Within r2SCAN ΔSCF on r2SCAN+rVV10 geometries, a C atom (in C11H20O2; bonded to H and 2 C) of reacted 2,2,6,6-tetramethyl-3,5-heptanedione (enol) (turned into C12H23O2 (with CH3 from the slab, on Si)) on a-SiO2 capped with 2.1 trimethylsiloxy and 2.1 OH groups per nm² (surface coverage 0.69 nm⁻²) (remark: its lab check passed, but had no case like this; one small patch, and a learned potential made the glass; the surface is metastable, as it has a lower form; other products may be lower) is found to have a core-level C 1s binding energy (from the vacuum level of the adsorbate-free surface, calibrated to one measured line) of 288.40 eV.